According to r2SCAN (our DFT code, unrelaxed), an amorphous Ti0.50Si0.50 contact on Si (wide sample 6) with P in place of the Si atom at site 24 in the film (adjacent to 7 Ti and 2 Si) has an energy change on segregation from the bulk of -1.00 eV and a ΦBn shift of -0.008 eV.
According to r2SCAN (our DFT code, on VASP's structure), P substituting for Si in atomic plane 2 of the interface between amorphous Ti0.50(Si,Ge)0.50 and Si0.5Ge0.5 (site 2, coordinated by 2 Ge and 2 Si, sample 12) has an energy change on segregation from the bulk of -0.51 eV and a ΦBn shift of -0.602 eV.
According to r2SCAN (VASP, unrelaxed, k points: 4, spin orbit: False), the antimony impurity occupying silicon site 1 in plane 4, surrounded by 4 Si, at an amorphous Ti0.50Si0.50 contact on silicon (sample 14) has an energy change on segregation from the bulk of -0.3 eV and a ΦBn shift of -0.533 eV.
According to HSE06 with spin–orbit coupling, B substituting for Si in atomic layer 2 of the interface between amorphous Ti0.50Si0.50 and Si (site 1, coordinated by 1 Ti and 4 Si, sample 5) has an energy change on segregation from the bulk of -1.05 eV and a ΦBn shift of 0.199 eV.